{"compound": "intermetallic YMgNi", "space_group": "C2/m", "method": "r²SCAN", "unscreened plasma energy of free electrons [eV]": 3.85, "least unscreened plasma energy over polarisations [eV]": 3.17, "lowest plasmon [eV]": 12.20, "plasmonic quality −ε1/ε2 at 633 nm": 0.49, "sunlight absorbed by an opaque piece [%]": 37, "daylight through a 10 nm film [%]": 30}
{"compound": "intermetallic BaPtAl₉", "space_group": "P6₃/mmc", "method": "r²SCAN", "unscreened plasma energy of free electrons [eV]": 3.97, "least unscreened plasma energy over polarisations [eV]": 3.58, "lowest plasmon [eV]": 13.33, "plasmonic quality −ε1/ε2 at 633 nm": 0.22, "sunlight absorbed by an opaque piece [%]": 33, "daylight through a 10 nm film [%]": 13}
{"compound": "CuAl2-type Ta₂Ni", "method": "r²SCAN", "unscreened plasma energy of free electrons [eV]": 3.94, "least unscreened plasma energy over polarisations [eV]": 3.73, "lowest plasmon [eV]": 9.02, "plasmonic quality −ε1/ε2 at 633 nm": 0.08, "sunlight absorbed by an opaque piece [%]": 39, "daylight through a 10 nm film [%]": 19}
{"compound": "intermetallic Mg₈RhAu₂", "space_group": "C2/m", "method": "r²SCAN", "unscreened plasma energy of free electrons [eV]": 5.73, "least unscreened plasma energy over polarisations [eV]": 4.84, "lowest plasmon [eV]": 10.72, "plasmonic quality −ε1/ε2 at 633 nm": 0.58, "sunlight absorbed by an opaque piece [%]": 25, "daylight through a 10 nm film [%]": 24}
{"compound": "tantalum cobalt boride TaCo₄B₂", "space_group": "Cmmm", "method": "r²SCAN", "unscreened plasma energy of free electrons [eV]": 4.57, "least unscreened plasma energy over polarisations [eV]": 4.13, "lowest plasmon [eV]": 19.99, "plasmonic quality −ε1/ε2 at 633 nm": 0.25, "sunlight absorbed by an opaque piece [%]": 35, "daylight through a 10 nm film [%]": 19}
{"compound": "intermetallic BaAg₂Ga₂", "space_group": "I4/mmm", "method": "r²SCAN", "unscreened plasma energy of free electrons [eV]": 4.39, "least unscreened plasma energy over polarisations [eV]": 3.98, "lowest plasmon [eV]": 10.32, "plasmonic quality −ε1/ε2 at 633 nm": 0.58, "sunlight absorbed by an opaque piece [%]": 38, "daylight through a 10 nm film [%]": 31}
{"compound": "RhGe₂Te₂Se₂", "space_group": "C2/m", "method": "r²SCAN+rVV10", "unscreened plasma energy of free electrons [eV]": 2.74, "least unscreened plasma energy over polarisations [eV]": 2.33, "lowest plasmon [eV]": 18.44, "sunlight absorbed by an opaque piece [%]": 57, "daylight through a 10 nm film [%]": 30, "width of hyperbolic range [eV]": 0.00}
{"compound": "intermetallic VWRhIr", "space_group": "I4̄m2", "method": "r²SCAN", "unscreened plasma energy of free electrons [eV]": 6.85, "least unscreened plasma energy over polarisations [eV]": 5.91, "sunlight absorbed by an opaque piece [%]": 36, "daylight through a 10 nm film [%]": 10, "width of hyperbolic range [eV]": 0.00, "mean interband ε2 from 800 to 2500 nm": 22}
{"compound": "intermetallic SrCu₃Al₅", "space_group": "Cmcm", "method": "r²SCAN", "unscreened plasma energy of free electrons [eV]": 4.43, "least unscreened plasma energy over polarisations [eV]": 3.72, "lowest plasmon [eV]": 13.84, "plasmonic quality −ε1/ε2 at 633 nm": 0.04, "sunlight absorbed by an opaque piece [%]": 36, "daylight through a 10 nm film [%]": 17}
{"compound": "Sr2Rh3Ga", "space_group": "R-3m", "method": "r²SCAN", "unscreened plasma energy of free electrons [eV]": 3.87, "least unscreened plasma energy over polarisations [eV]": 3.66, "lowest plasmon [eV]": 9.88, "plasmonic quality −ε1/ε2 at 633 nm": 0.12, "sunlight absorbed by an opaque piece [%]": 41, "daylight through a 10 nm film [%]": 25}
{"compound": "intermetallic Sr₃Pt₄Al₄", "space_group": "Cmcm", "method": "r²SCAN", "unscreened plasma energy of free electrons [eV]": 2.97, "least unscreened plasma energy over polarisations [eV]": 2.65, "lowest plasmon [eV]": 11.52, "plasmonic quality −ε1/ε2 at 633 nm": 0.40, "sunlight absorbed by an opaque piece [%]": 36, "daylight through a 10 nm film [%]": 31}
{"compound": "V2CoPtH", "space_group": "P4/mmm", "method": "r²SCAN", "unscreened plasma energy of free electrons [eV]": 4.52, "least unscreened plasma energy over polarisations [eV]": 4.11, "lowest plasmon [eV]": 13.69, "sunlight absorbed by an opaque piece [%]": 36, "daylight through a 10 nm film [%]": 12, "width of hyperbolic range [eV]": 0.00}